{"formula": "gaseous ReH4⁻", "case": "quintet, anion of: rhenium tetrahydride", "xc": "ωB97M-V//ωB97X-D3(BJ)", "electronic energy of the triplet state with respect to the quintet state [eV]": 0.15, "quintet-to-singlet electronic energy change [eV]": 0.19}